Calculated properties

- NaCu₂O₃ (space group Cmmm): r2SCAN+U total magnetic moment per atom 0.00 μB per atom
- InGe3N5 (space group Pca21): r2SCAN total magnetic moment per atom 0.00 μB per atom
- ordered Sr₀.₆Ca₀.₄O (space group P3̄m1): r2SCAN total magnetic moment per atom 0.00 μB per atom
- LaVMn₂ (space group R3̄m): r2SCAN total magnetic moment per atom 0.92 μB per atom
- BaYNiO₄ (space group P4/nmm): r2SCAN+U (remark: the magnetic order is undecided) total magnetic moment per atom 0.14 μB per atom
- MgNi₅As₄ (space group P2₁/m): r2SCAN+rVV10 total magnetic moment per atom 0.00 μB per atom
- Li₂Hf₂RhPtAlSn (space group R3m): r2SCAN total magnetic moment per atom 0.00 μB per atom
- Li₂TlBi (space group R3̄m): r2SCAN+rVV10 total magnetic moment per atom 0.00 μB per atom